We ran r2SCAN+D3(BJ) on P at the Se position (P_Se) (site 2 of 2) in Ti₃S₄Se₂ (P3m1) (1 in 8) and found that its density of states within about 0.4 eV of the Fermi energy is 0.223 states/eV per atom.
When Ta₄GaC₃ (P6₃/mmc) is calculated with DFT-PBEsol, the density of states within about 0.4 eV of the Fermi energy is 0.294 states/eV per atom.
When Nb at the Zr position (Nb_Zr) in Zr₂PtGa₂ (P4/mbm) (1 in 12) is calculated with optB88-vdW, the density of states within about 0.4 eV of the Fermi energy is 0.452 states/eV per atom.
When a neutral Fe vacancy (V_Fe) (6-fold site) in GdFe₅ (P6/mmm) (36-atom cell) is calculated with DFT-HSE06, the density of states within about 0.4 eV of the Fermi energy is 0.464 states/eV per atom, the near-EF spin polarization is -50.73 %, the net spin magnetisation per cell is 30.56 μB and the maximum local spin moment is 7.565 μB.
We ran DFT-HSE06 on Nb24Te7Br (R3) (close pair) and found that its density of states within about 0.4 eV of the Fermi energy is 0.461 states/eV per atom.
When W₄Ru₃Ni (Fmmm) is calculated with DFT-PBEsol, the density of states within about 0.4 eV of the Fermi energy is 0.726 states/eV per atom.
We ran DFT-HSE06 on a neutral Al vacancy (V_Al) (site 2 of 3) in GaAl₃PSb₃ (R3m) (32-atom cell) and found that its density of states within about 0.4 eV of the Fermi energy is 0.201 states/eV per atom.
When Al at the Ga position (Al_Ga) (next to 11 Co and 1 Ga) in Co₁₃Ga₃ (Amm2) (1 in 6) is calculated with DFT-r2SCAN, the density of states within about 0.4 eV of the Fermi energy is 0.674 states/eV per atom, the near-EF spin polarization is -55.86 %, the net spin magnetisation per cell is 41.75 μB and the maximum local spin moment is 1.816 μB.
We ran DFT-HSE06 on a neutral Ti-on-Nb antisite in TiHf2NbC4 (R3m) (32-atom cell) and found that its density of states within about 0.4 eV of the Fermi energy is 0.157 states/eV per atom.
We ran r2SCAN+D3(BJ)-ATM+SOC on a neutral Pd-on-Pt antisite defect (Pd_Pt) in La₄PtPd₃ (Pmm2) (32-atom cell) and found that its density of states within about 0.4 eV of the Fermi energy is 0.743 states/eV per atom.
When Ba₂PtPdGa₆ (R3̄m) is calculated with MVS, the density of states within about 0.4 eV of the Fermi energy is 0.239 states/eV per atom.
We ran r2SCAN+D3(BJ) on AgCu₆In (P6̄m2) and found that its density of states within about 0.4 eV of the Fermi energy is 0.247 states/eV per atom.
When Rh substituting for Pt in Pt2Sn3 (P63/mmc) (25% Rh) is calculated with r2SCAN+SOC, the density of states within about 0.4 eV of the Fermi energy is 0.306 states/eV per atom.
We ran r2SCAN+SOC on a neutral Sc-on-Ir antisite defect (Sc_Ir) in Sc₄IrAl₃ (Pmmm) (32-atom cell) and found that its density of states within about 0.4 eV of the Fermi energy is 0.560 states/eV per atom.
When a neutral W-on-Nb antisite defect (W_Nb) in NbWO₄ (I4₁md) (36-atom cell) is calculated with DFT-PBEsol, the density of states within about 0.4 eV of the Fermi energy is 0.321 states/eV per atom.
We ran r2SCAN-L on B at the C position (B_C) (site 8 of 8) in HfNbV₂C₄ (R3m) (12.5% B) and found that its density of states within about 0.4 eV of the Fermi energy is 0.425 states/eV per atom.